Computed values

With SevenNet-l3i5 (machine-learned potential), we obtain for InGa3P2Sb2 (Pm) a θ_D^el of 244.8 K.